When the (100) facet of copper germanide Cu8Ge (No. 139) (15.3 Å thin film) is calculated with PET-OMat-S (machine-learned potential), the surface energy γ is 1.55 J/m².
We ran DFT-r2SCAN on the Cd4SSe2Te (100) surface (No. 121) (6.1 Å thin film) and found that its surface energy γ is 0.38 J/m².